First-principles data

Formula  Symmetry  Functional  Remark  Static dielectric constant
monoclinic SnMg2S3O  Cm, #8  DFT-r2SCAN  doubtful  10.2